Computed values

GGA-PBEsol run on chalcopyrite copper gallium sulfide, +1.5% biaxial strain in the (001) plane, other dimensions held finished: lowest optical-branch frequency at the BZ center (negative for an imaginary mode) = 83.98 1/cm
rigid-ion Morse (force field) run on MgSiO3 (space group R32) finished: lowest optical-branch frequency at the BZ center (negative for an imaginary mode) = 177.8 1/cm
DFT-LDA run on Mg2SeTe (space group P3m1, #156) finished: lowest optical-branch frequency at the BZ center (negative for an imaginary mode) = 45.30 1/cm
GGA-PBEsol run on InPS3Se (space group P1, #1), -3% uniaxial strain along [001] finished: lowest optical-branch frequency at the BZ center (negative for an imaginary mode) = 62.97 1/cm, one-third of the trace of the high-frequency dielectric tensor = 6.565, long-wavelength index of refraction (isotropic average) = 2.562
SG4 run on Nb-Au compound Nb7Au (space group P4/mmm, #123) finished: lowest optical-branch frequency at the BZ center (negative for an imaginary mode) = 100.4 1/cm
DFT-LDA run on rubidium silver telluride (RbAgTe) (space group P-6m2, #187) finished: lowest optical-branch frequency at the BZ center (negative for an imaginary mode) = 63.07 1/cm
PET-OMAD-S (machine-learned potential) run on In5P2As2Sb (space group Cm, #8), +1.6% uniaxial strain along [100], other dimensions held finished: lowest optical-branch frequency at the BZ center (negative for an imaginary mode) = 41.39 1/cm
GGA-PBEsol run on Ta5Rh (space group P4/mmm), +1% biaxial strain in the (001) plane finished: lowest optical-branch frequency at the BZ center (negative for an imaginary mode) = 71.06 1/cm